With r2SCAN, we obtain for CoPt8 in Immm a bulk modulus B of 259 GPa.